rev-vdW-DF2 gives the elementary step cyclo[C(CH2CH)CHCHCHCH]* + O* -> cyclo[C(CH2C)CHCHCHCH]* + OH* on the Ir(100) surface a breaking C-H bond distance at the TS of 1.37 angstrom, a dTS(H-O), forming bond of 1.27 angstrom, a ν_imag of the transition state (magnitude, slab frozen) of 1520 cm^-1, a net Bader charge of the adsorbate at the transition state of -0.94 e and a zero-point energy correction to the forward activation energy of -0.14 eV.
rev-vdW-DF2 predicts that the reaction MoO2(acac)2* → MoO2(CH3C(O)CC(CH3)O)(acac)* + H* on Mo(110) precovered with 14.3 Al per nm² (1.75 nm² cell, acac: acetylacetonate) (remark: the barrier may be too high, as the path starts above the reactants' lowest state) has a breaking C-H bond distance at the TS of 1.42 angstrom, a ν_imag of the transition state (magnitude, slab frozen) of 723 cm^-1, a net Bader charge of the adsorbate at the transition state of -4.77 e and a zero-point energy correction to the forward activation energy of -0.16 eV.